We ran HSE06@PBE on a 2D slab of monoclinic ordered W0.5Mo0.5SSe (Cm, monoclinic) (1 layer) and found that its electron affinity is 3.54 eV.